Relaxed structures from a DFT study of the reaction In(CH3)3(g) → In(CH3)2* + CH3* (dissociative adsorption; In(CH3)2 goes to the P atom and CH3 to the In atom) at two bonded surface atoms (bare In and bare P) on clean InP(110)

They can include metastable forms, forms that only their symmetry keeps from distorting, and reference structures, such as a clean host or a free molecule. Many lattices were held, and may come from another functional. Learned potentials proposed many of the starting structures, and made any amorphous part.

A slab (3 C, 21 H, 31 In and 30 P atoms), relaxed in r2SCAN+rVV10 with the first 24 atoms held:
85
Lattice="12.4857 0 0 0 11.7716 0 0 0 27.5" pbc="T T F"
H 0 1.01 6
H 4.162 1.01 6
H 8.324 1.01 6
H 0 6.896 6
H 4.162 6.896 6
H 8.324 6.896 6
H 2.081 3.589 6.261
H 6.243 3.589 6.261
H 10.405 3.589 6.261
H 2.081 9.475 6.261
H 6.243 9.475 6.261
H 10.405 9.475 6.261
In 0 0 7.429
In 4.162 0 7.429
In 8.324 0 7.429
P 2.081 4.414 7.429
P 6.243 4.414 7.429
P 10.405 4.414 7.429
In 0 5.886 7.429
In 4.162 5.886 7.429
In 8.324 5.886 7.429
P 2.081 10.3 7.429
P 6.243 10.3 7.429
P 10.405 10.3 7.429
P 0 1.39 9.539
P 4.162 1.379 9.538
P 8.323 1.394 9.534
In 2.088 2.856 9.473
In 6.237 2.857 9.472
In 10.404 2.863 9.48
P 4.162 7.281 9.526
P 8.326 7.271 9.534
P 12.483 7.277 9.527
In 2.078 8.756 9.485
In 6.249 8.754 9.485
In 10.402 8.757 9.485
P 2.084 4.298 11.593
P 6.243 4.285 11.598
P 10.398 4.288 11.609
In 4.174 5.778 11.555
In 8.315 5.782 11.58
In 12.478 5.769 11.556
P 2.079 10.201 11.589
P 6.25 10.204 11.589
P 10.396 10.212 11.588
In 0 11.683 11.598
In 4.166 11.677 11.607
In 8.318 11.698 11.597
P 0 7.323 13.587
P 4.176 7.33 13.596
P 8.297 7.294 13.644
P 4.171 1.301 13.717
P 8.313 1.379 13.714
P 12.484 1.359 13.727
In 2.116 2.774 13.674
In 6.2 2.825 13.738
In 10.382 8.765 13.725
In 10.403 2.839 13.758
In 2.098 8.804 13.761
In 6.234 8.832 13.776
In 8.313 5.419 15.305
In 4.278 5.506 15.277
In 12.346 5.501 15.265
In 0.029 11.194 15.377
In 8.305 11.242 15.383
P 2.072 4.357 15.749
In 4.17 11.48 15.779
P 6.246 4.154 15.967
P 10.383 4.162 15.986
P 2.1 9.961 15.992
P 6.238 10.007 16.022
P 10.399 9.99 15.972
H 2.706 1.44 16.908
H 4.407 2.109 17.153
C 3.71 1.285 17.316
H 0.455 1.305 18.167
In 2.252 3.345 18.163
H 3.708 0.884 18.329
H 12.061 2.835 18.363
C 0.454 2.27 18.68
H 4.682 4.426 18.736
H 3.418 5.653 18.975
C 3.69 4.61 19.154
H 0.399 2.09 19.755
H 3.712 4.431 20.23

A slab (3 C, 21 H, 31 In and 30 P atoms), relaxed in r2SCAN+rVV10 with the first 24 atoms held:
85
Lattice="12.4857 0 0 0 11.7716 0 0 0 27.5" pbc="T T F"
H 0 1.01 6
H 4.162 1.01 6
H 8.324 1.01 6
H 0 6.896 6
H 4.162 6.896 6
H 8.324 6.896 6
H 2.081 3.589 6.261
H 6.243 3.589 6.261
H 10.405 3.589 6.261
H 2.081 9.475 6.261
H 6.243 9.475 6.261
H 10.405 9.475 6.261
In 0 0 7.429
In 4.162 0 7.429
In 8.324 0 7.429
P 2.081 4.414 7.429
P 6.243 4.414 7.429
P 10.405 4.414 7.429
In 0 5.886 7.429
In 4.162 5.886 7.429
In 8.324 5.886 7.429
P 2.081 10.3 7.429
P 6.243 10.3 7.429
P 10.405 10.3 7.429
P 0 1.39 9.534
P 4.163 1.383 9.536
P 8.323 1.397 9.528
In 2.085 2.859 9.467
In 6.239 2.865 9.478
In 10.405 2.867 9.481
P 0.001 7.281 9.53
P 4.166 7.264 9.543
P 8.325 7.269 9.539
In 2.093 8.748 9.481
In 6.243 8.745 9.477
In 10.4 8.752 9.481
P 2.087 4.315 11.565
P 6.243 4.297 11.595
P 10.4 4.302 11.602
In 4.179 5.791 11.616
In 8.315 5.789 11.597
In 12.48 5.781 11.566
P 2.079 10.188 11.596
P 6.259 10.187 11.591
P 10.389 10.201 11.59
In 4.173 11.657 11.579
In 8.314 11.698 11.583
In 12.482 11.666 11.575
In 2.113 2.809 13.64
P 12.482 7.304 13.629
P 4.185 1.358 13.673
P 8.293 1.416 13.672
P 12.484 1.387 13.668
In 10.395 2.854 13.745
P 4.184 7.261 13.674
P 8.317 7.253 13.698
In 2.124 8.738 13.741
In 6.236 8.752 13.741
In 10.382 8.753 13.729
In 6.204 2.924 13.78
In 12.336 5.465 15.311
In 0.005 11.245 15.303
In 8.327 11.287 15.318
In 8.282 5.361 15.379
In 4.177 11.266 15.386
P 2.115 4.402 15.635
In 4.316 5.888 15.818
P 10.382 4.115 16.007
P 6.196 4.158 15.995
P 2.075 10.008 15.966
P 6.271 10.02 15.979
P 10.403 10.028 15.959
H 4.422 1.675 16.893
H 3.056 0.645 17.511
C 3.719 1.493 17.713
C 3.977 6.964 17.679
H 2.939 7.3 17.72
H 4.633 7.835 17.732
In 2.483 3.274 17.841
H 4.185 6.31 18.53
H 4.275 1.299 18.631
H 1.194 5.148 19.35
C 1.719 4.23 19.611
H 1.037 3.557 20.134
H 2.552 4.466 20.277

A slab (3 C, 21 H, 31 In and 30 P atoms), relaxed in r2SCAN+rVV10 with the first 24 atoms held:
85
Lattice="12.4857 0 0 0 11.7716 0 0 0 27.5" pbc="T T F"
H 0 1.01 6
H 4.162 1.01 6
H 8.324 1.01 6
H 0 6.896 6
H 4.162 6.896 6
H 8.324 6.896 6
H 2.081 3.589 6.261
H 6.243 3.589 6.261
H 10.405 3.589 6.261
H 2.081 9.475 6.261
H 6.243 9.475 6.261
H 10.405 9.475 6.261
In 0 0 7.429
In 4.162 0 7.429
In 8.324 0 7.429
P 2.081 4.414 7.429
P 6.243 4.414 7.429
P 10.405 4.414 7.429
In 0 5.886 7.429
In 4.162 5.886 7.429
In 8.324 5.886 7.429
P 2.081 10.3 7.429
P 6.243 10.3 7.429
P 10.405 10.3 7.429
P 0 1.39 9.535
P 4.162 1.384 9.533
P 8.323 1.391 9.534
In 2.085 2.86 9.477
In 6.24 2.86 9.475
In 10.404 2.862 9.48
P 4.163 7.279 9.529
P 8.325 7.273 9.534
P 12.483 7.278 9.528
In 2.079 8.753 9.481
In 6.247 8.753 9.483
In 10.402 8.757 9.486
P 2.085 4.308 11.592
P 6.247 4.294 11.598
P 10.401 4.295 11.602
In 4.176 5.786 11.568
In 8.322 5.787 11.583
In 12.479 5.778 11.562
P 2.078 10.192 11.588
P 6.246 10.195 11.597
P 10.398 10.203 11.596
In 0 11.677 11.589
In 4.162 11.67 11.587
In 8.318 11.687 11.592
P 4.168 7.312 13.627
P 12.479 7.308 13.612
P 4.169 1.337 13.677
P 0.003 1.362 13.691
P 8.322 1.39 13.695
In 2.097 2.813 13.693
In 6.218 2.844 13.741
P 8.315 7.29 13.657
In 10.416 2.849 13.75
In 2.08 8.789 13.757
In 6.243 8.798 13.773
In 10.396 8.778 13.753
In 8.315 5.406 15.312
In 4.248 5.472 15.307
In 12.375 5.475 15.294
In 8.33 11.267 15.367
In 0.013 11.301 15.463
In 4.182 11.371 15.573
P 2.067 4.309 15.826
P 6.245 4.145 15.979
P 10.385 4.15 15.985
P 2.089 9.984 15.97
P 6.264 10.017 16.015
P 10.404 10.015 15.991
H 3.051 1.329 16.441
H 12.442 1.759 16.67
H 4.602 1.818 17.306
C 3.62 1.356 17.371
C 0.261 1.527 17.698
H 0.638 0.502 17.806
H 3.518 0.49 18.023
In 2.011 2.823 18.08
H 11.875 1.656 18.342
H 3.395 4.666 19.538
C 2.441 4.165 19.715
H 1.657 4.918 19.808
H 2.506 3.608 20.652

A slab (3 C, 21 H, 31 In and 30 P atoms), relaxed in r2SCAN+rVV10 with the first 24 atoms held:
85
Lattice="12.4857 0 0 0 11.7716 0 0 0 27.5" pbc="T T F"
H 0 1.01 6
H 4.162 1.01 6
H 8.324 1.01 6
H 0 6.896 6
H 4.162 6.896 6
H 8.324 6.896 6
H 2.081 3.589 6.261
H 6.243 3.589 6.261
H 10.405 3.589 6.261
H 2.081 9.475 6.261
H 6.243 9.475 6.261
H 10.405 9.475 6.261
In 0 0 7.429
In 4.162 0 7.429
In 8.324 0 7.429
P 2.081 4.414 7.429
P 6.243 4.414 7.429
P 10.405 4.414 7.429
In 0 5.886 7.429
In 4.162 5.886 7.429
In 8.324 5.886 7.429
P 2.081 10.3 7.429
P 6.243 10.3 7.429
P 10.405 10.3 7.429
P 0.002 1.394 9.533
P 4.162 1.381 9.537
P 8.324 1.387 9.541
In 2.088 2.86 9.477
In 6.238 2.855 9.47
In 10.405 2.861 9.479
P 4.16 7.279 9.528
P 8.326 7.278 9.526
P 12.483 7.272 9.534
In 2.075 8.755 9.485
In 6.243 8.754 9.482
In 10.407 8.757 9.484
P 2.077 4.289 11.603
P 6.24 4.3 11.589
P 10.408 4.287 11.607
In 0.001 5.782 11.579
In 4.15 5.778 11.561
In 8.331 5.771 11.554
P 2.074 10.205 11.589
P 6.239 10.198 11.588
P 10.412 10.21 11.589
In 0.003 11.697 11.595
In 4.157 11.682 11.606
In 8.319 11.678 11.6
P 0.021 7.294 13.642
P 4.15 7.321 13.608
P 8.321 7.332 13.58
P 4.152 1.304 13.716
P 0.006 1.385 13.712
P 8.319 1.356 13.72
In 2.122 2.828 13.743
In 6.209 2.779 13.669
In 10.424 8.773 13.733
In 10.397 2.84 13.756
In 2.086 8.824 13.768
In 6.222 8.811 13.765
In 0.011 5.422 15.306
In 4.035 5.502 15.296
In 8.467 5.513 15.252
In 0.004 11.248 15.379
In 8.286 11.223 15.419
P 6.26 4.369 15.751
In 4.126 11.457 15.766
P 2.071 4.149 15.985
P 10.423 4.168 15.984
P 2.062 9.996 16.014
P 6.214 9.965 15.991
P 10.403 9.998 15.98
H 5.517 1.501 16.707
H 8.517 1.796 16.884
C 4.616 1.263 17.285
H 3.875 2.062 17.294
C 8.094 1.702 17.89
In 6.418 3.079 18.018
H 7.712 0.691 18.065
H 4.819 0.813 18.256
H 8.89 1.911 18.606
H 4.361 4.377 19.204
C 5.372 4.161 19.554
H 5.887 5.101 19.762
H 5.318 3.574 20.471

A slab (3 C, 21 H, 31 In and 30 P atoms), relaxed in r2SCAN+rVV10 with the first 24 atoms held:
85
Lattice="12.4857 0 0 0 11.7716 0 0 0 27.5" pbc="T T F"
H 0 1.01 6
H 4.162 1.01 6
H 8.324 1.01 6
H 0 6.896 6
H 4.162 6.896 6
H 8.324 6.896 6
H 2.081 3.589 6.261
H 6.243 3.589 6.261
H 10.405 3.589 6.261
H 2.081 9.475 6.261
H 6.243 9.475 6.261
H 10.405 9.475 6.261
In 0 0 7.429
In 4.162 0 7.429
In 8.324 0 7.429
P 2.081 4.414 7.429
P 6.243 4.414 7.429
P 10.405 4.414 7.429
In 0 5.886 7.429
In 4.162 5.886 7.429
In 8.324 5.886 7.429
P 2.081 10.3 7.429
P 6.243 10.3 7.429
P 10.405 10.3 7.429
P 0.001 1.388 9.535
P 4.163 1.383 9.537
P 8.324 1.396 9.528
In 2.085 2.859 9.468
In 6.239 2.864 9.478
In 10.406 2.865 9.48
P 0.003 7.283 9.529
P 4.165 7.262 9.547
P 8.326 7.272 9.536
In 2.095 8.749 9.484
In 6.24 8.744 9.474
In 10.402 8.752 9.48
P 2.086 4.319 11.564
P 6.243 4.299 11.592
P 10.403 4.304 11.597
In 4.178 5.794 11.626
In 8.317 5.787 11.589
In 12.481 5.787 11.567
P 2.084 10.183 11.606
P 6.256 10.184 11.588
P 10.395 10.2 11.589
In 0.003 11.666 11.58
In 4.173 11.659 11.582
In 8.316 11.69 11.58
In 2.12 2.825 13.643
P 12.484 7.308 13.634
P 0.006 1.393 13.67
P 4.189 1.368 13.671
P 8.297 1.41 13.664
In 10.396 2.849 13.735
P 4.182 7.238 13.704
P 8.316 7.254 13.687
In 6.227 8.744 13.734
In 10.379 8.75 13.727
In 6.216 2.928 13.778
In 2.132 8.734 13.757
In 12.352 5.455 15.303
In 12.479 11.24 15.293
In 8.319 11.284 15.312
In 8.292 5.363 15.368
In 4.177 11.272 15.372
P 2.126 4.4 15.662
In 4.343 5.86 15.863
P 6.226 4.138 16.001
P 10.39 4.113 15.991
P 2.074 10.031 15.974
P 6.262 10.016 15.973
P 10.396 10.025 15.958
H 4.366 1.699 16.922
In 2.12 2.989 17.743
C 4.056 6.967 17.711
H 3.117 7.522 17.67
H 3.3 0.526 17.812
C 3.728 1.534 17.797
H 4.878 7.672 17.851
H 4.037 6.269 18.552
H 4.345 1.655 18.69
H 12.166 3.539 18.8
C 0.674 3.509 19.249
H 0.917 4.508 19.618
H 0.681 2.808 20.084
